ordered Cu2Sb0.5As0.5 (No. 99) by AM05 => density of states N(E) averaged over approximately E_F ± 0.4 eV 0.313 states/eV per atom
WTiS2Te2 (No. 187), Cl atom occupying a Te lattice site, 25% Cl doping by LDA => density of states N(E) averaged over approximately E_F ± 0.4 eV 0.503 states/eV per atom, spin polarisation of the electronic states near the Fermi level -4.42 %, cell spin magnetic moment 0.929 Bohr magnetons, maximum local spin moment 0.631 Bohr magnetons
TaWN2 (No. 25), O atom occupying a N lattice site (site 2 of 6), 8.33% O doping by PW91 => density of states N(E) averaged over approximately E_F ± 0.4 eV 0.414 states/eV per atom
Ti2NbAlC2 (No. 156) by optB88-vdW => density of states N(E) averaged over approximately E_F ± 0.4 eV 0.338 states/eV per atom
NbTi3Si4 (Pmmm) by AM05 => density of states N(E) averaged over approximately E_F ± 0.4 eV 0.624 states/eV per atom
ordered TiNiSn0.5Si0.5 (No. 31) by revPBE => density of states N(E) averaged over approximately E_F ± 0.4 eV 0.616 states/eV per atom
ZrSSe (No. 186) by GFN1-xTB (tight binding) (remark: doubtful: it relaxed to a cell whose proportions differ from the given one's by over 8%) => density of states N(E) averaged over approximately E_F ± 0.4 eV 0.582 states/eV per atom
TaMoS4 (P-6m2), As substituting for S (next to 3 Ta), 6.25% As by optB88-vdW => density of states N(E) averaged over approximately E_F ± 0.4 eV 0.365 states/eV per atom
TaS2, Cl atom occupying a S lattice site in a sheet, 1/24 substitution by PBEsol => density of states N(E) averaged over approximately E_F ± 0.4 eV 0.368 states/eV per atom
PtRhCo4Ni2Al8 (No. 139) by LAK => density of states N(E) averaged over approximately E_F ± 0.4 eV 0.313 states/eV per atom, spin polarisation of the electronic states near the Fermi level 12.68 %, maximum local spin moment 1.044 Bohr magnetons
ordered Hf0.5Ti0.5TaSi4 (No. 6), neutral Ta antisite on the Si site (site 3 of 8), supercell size: 24 atoms by PBE => density of states N(E) averaged over approximately E_F ± 0.4 eV 0.441 states/eV per atom
Co2TaNb5S12 (P321) by LAK => density of states N(E) averaged over approximately E_F ± 0.4 eV 0.309 states/eV per atom
TiNbSi4 (Amm2), neutral Nb-on-Ti antisite, 30-atom cell by PBE => density of states N(E) averaged over approximately E_F ± 0.4 eV 0.417 states/eV per atom
RuRhO4 (No. 14), As atom occupying an O lattice site (next to 2 Rh and 1 Ru), 6.25% As doping by optB88-vdW => density of states N(E) averaged over approximately E_F ± 0.4 eV 0.583 states/eV per atom
CoTe (P63/mmc) by PBE => density of states N(E) averaged over approximately E_F ± 0.4 eV 0.968 states/eV per atom
HfZr2N3 (No. 164), Nb atom occupying a Zr lattice site (site 2 of 3), 25% Nb doping by r2SCAN => density of states N(E) averaged over approximately E_F ± 0.4 eV 0.318 states/eV per atom
B2 CoAl by LDA (remark: doubtful) => density of states N(E) averaged over approximately E_F ± 0.4 eV 0.441 states/eV per atom
Hf6TaC7 (No. 12), B atom occupying a C lattice site (site 3 of 4), 14.3% B doping by PBEsol => density of states N(E) averaged over approximately E_F ± 0.4 eV 0.178 states/eV per atom
Ru (No. 225), neutral vacancy, supercell size: 27 atoms by LDA => density of states N(E) averaged over approximately E_F ± 0.4 eV 1.024 states/eV per atom
Pt2CuAl (P4/mmm) by PBE => density of states N(E) averaged over approximately E_F ± 0.4 eV 0.219 states/eV per atom
Ge5S7Se3 (P3m1), Sb substituting for Se (site 2 of 3), 1 in 12 by PBE+D3(BJ) => density of states N(E) averaged over approximately E_F ± 0.4 eV 0.152 states/eV per atom
Hf2CSn MAX phase (No. 194), Sb atom occupying a Sn lattice site, 1/8 substitution by r2SCAN => density of states N(E) averaged over approximately E_F ± 0.4 eV 0.340 states/eV per atom
BAlSb2 (No. 160), neutral missing Sb atom (next to 1 Al and 3 B), supercell size: 28 atoms by PBE => density of states N(E) averaged over approximately E_F ± 0.4 eV 0.217 states/eV per atom
Nb2CN (No. 44), B atom occupying a C lattice site, 12.5% B doping by PBEsol => density of states N(E) averaged over approximately E_F ± 0.4 eV 0.541 states/eV per atom
fcc Co, substitutional vanadium, 1/27 substitution by PBE (remark: doubtful) => density of states N(E) averaged over approximately E_F ± 0.4 eV 1.135 states/eV per atom, spin polarisation of the electronic states near the Fermi level -66.75 %, cell spin magnetic moment 40.85 Bohr magnetons, maximum local spin moment 1.782 Bohr magnetons
MoTi (No. 221), neutral Ti antisite on the Mo site, supercell size: 32 atoms by PBEsol => density of states N(E) averaged over approximately E_F ± 0.4 eV 1.445 states/eV per atom
FeSi2 (No. 123), neutral B interstitial defect, supercell size: 24 atoms by PBE => density of states N(E) averaged over approximately E_F ± 0.4 eV 0.440 states/eV per atom, spin polarisation of the electronic states near the Fermi level 9.19 %, maximum local spin moment 0.205 Bohr magnetons
Si2CGe (No. 156), B atom occupying a C lattice site (site 2 of 2), 25% B doping by LDA => density of states N(E) averaged over approximately E_F ± 0.4 eV 0.169 states/eV per atom
TiNbCN (No. 2) by r2SCAN => density of states N(E) averaged over approximately E_F ± 0.4 eV 0.339 states/eV per atom
beta′-AgZn by PBE (remark: doubtful) => density of states N(E) averaged over approximately E_F ± 0.4 eV 0.230 states/eV per atom
TiSi (No. 65), Zr atom occupying a Ti lattice site, 25% Zr doping by RPBE => density of states N(E) averaged over approximately E_F ± 0.4 eV 0.628 states/eV per atom
Ti3AlC2 (P63/mmc) by PBEsol => density of states N(E) averaged over approximately E_F ± 0.4 eV 0.329 states/eV per atom